{"compound": "β-Si3N4", "space_group": "P63/m", "system": "interstitial Si, charge -2, atom: N with 3 Si at 1.67 to 1.79 Å, 2.9 Å from the defect", "method": "PBEsol ΔSCF on r²SCAN geometries", "remark": "such values missed their lab check", "core-level N 1s binding-energy shift (relative to the same site in the perfect crystal) [eV]": -2.14, "core-level N 1s binding-energy shift (relative to the mean over N's sites in the perfect crystal) [eV]": -2.04}
{"compound": "initially clean AlN(10-10) after adsorption of 19.4 H atoms per nm²", "system": "0.93 nm^2 surface supercell", "method": "HSE06//r²SCAN+rVV10", "remark": "a rebuilt layer, which a real surface needn't reach", "shift of the vacuum level from the unmodified surface (against the potential deep in the slab) [eV]": 1.31}